Simulation summary

tetragonal Pb2ZrNbO6 in P4/mmm, tetragonal
functional: PBEsol
near-Fermi-level density of states (DOS, window half-width ≈ 0.2 eV): 0.410 states/eV per atom